Computed values

DFT (PBEsol) predicts that SnC [P3m1] has a volume of 16.0 Å³/atom.
DFT (r2SCAN) predicts that Au₂VNb₃ [P1, #1] has an energy of formation of -0.10 eV/atom.
DFT (PBEsol) gives AuZn5Ga4 [R-3m] an energy of formation of 0.00 eV/atom.
DFT (r2SCAN) gives Hf3NbRu3Co [Amm2] (on the lattice of Ti3NbRu3Co) a mean distance to the nearest neighbour of 2.645 Å and a mean distance from the Hf site to its first shell of neighbours of 2.806 Å.
rVV10 gives C₄H₃BrN₂ [P2₁/c, #14] (1 GPa) a calculated band gap of 2.87 eV.
DFT (PBEsol) gives TiMg₈Si₃O₁₆ [Pm, #6] a mean electron mass of 0.61 m_e.
DFT (PBEsol) gives Zr2WTi2C5 [R-3m] (R-3m order with 25% unlike pairs) a bulk modulus of 274 GPa.
DFT (PBEsol) gives NbNa₂CsO₄ [I4̄2m, #121] a mean electron mass of 0.61 m_e.
DFT (r2SCAN) gives Al₂Li₂SeS₃ [Amm2, #38] (50% unlike-species pairs, P1 ordering) (remark: doubtful) a hole mass (harmonic mean over directions) of 1.426 m_e.
DFT (r2SCAN) gives Hf₁₂Te₃S [P1, #1] (+3.6% biaxial strain in (001), no Poisson relaxation) a mean distance to the nearest neighbour of 2.836 Å, a shortest distance from Hf to its first shell of neighbours of 2.663 Å and a longest distance from Hf to its first shell of neighbours of 3.720 Å.
DFT (PBEsol) predicts that dibarium trisilicate [P2₁, #4] (remark: doubtful) has a hole mass (harmonic mean over directions) of 4.703 m_e.
DFT (r2SCAN) gives FeLa₂MgO₆ [C2/m, #12] (2 GPa) (remark: doubtful: the run may have ended in a false, metastable or unconverged electronic or spin state) a density of states within about 0.2 eV of the Fermi level of 0.414 states/eV per atom and a spin polarisation near the Fermi level of -100 %.
r2SCAN-L gives MnAu₂GeSe₄ [I4̄2m, #121] a net moment of 0.62 μB/atom.
r2SCAN+D3(BJ) gives C₅H₅Br₅ [P2₁/c, #14] (4 GPa) a calculated smallest direct gap of 3.736 eV.
Stillinger-Weber (force field) predicts that Hg4Zn2Se5Te [P3m1] has a shear modulus (Hill average) of 20.14 GPa, a Young's modulus (Hill average) of 53.92 GPa, an elastic constant C11 of 84.56 GPa, an elastic constant C12 of 43.49 GPa, an elastic constant C13 of 39.31 GPa and an elastic constant C33 of 86.96 GPa.
DFT (r2SCAN) gives Cu₅Fe₃ [P2/m, #10] an energy of formation of 0.28 eV/atom.